Within optB88-vdW, trilayer nickelate Ni3La4O8 is found to have a density of states within about 0.4 eV of the Fermi energy of 0.292 states/eV per atom. Within r2SCAN+D3(BJ), a neutral S vacancy (site 3 of 4) in Hf2SnS4Se2 (space group P3m1) (36-atom cell) is found to have an average outward relaxation of the first-neighbor shell around the defect of 0.022 Å and a largest host-atom relaxation distance of 0.644 Å. The (10-10) surface of D019 Fe3Ge (space group P63/mmc) (8.8 Å film) was studied in MACE-MPA-0 (machine-learned potential), where its E_surf equals 1.5 J/m^2. Within r²SCAN, the (11-20) surface of Nb4Rh (space group R-3m) (9.1 Å film) is found to have an average nearest-neighbor distance of 2.713 Å, a film thickness measured between the outermost atomic centers of 6.845 Å and a smallest interatomic separation of 2.628 Å. The (11-20) surface of PdNi3 (space group R-3m) (6.4 Å film) was studied in vdW-DF2, where its work function Φ equals 5.1 eV. A neutral C vacancy in CrCo2GaC (space group P4/mmm) (30-atom cell) was studied in PBEsol, where its average outward relaxation of the first-neighbor shell around the defect equals -0.077 Å and its largest host-atom relaxation distance equals 0.150 Å. Within WC, Li2Cu6ZrTiTe8 (space group F-43m) is found to have a heat of formation of -0.4 eV atom⁻¹. Within LDA, the (110) Ir2TaTi surface (space group P4/mmm) (6.1 Å thick) is found to have a density of states within about 0.2 eV of the Fermi energy of 0.863 states/eV per atom.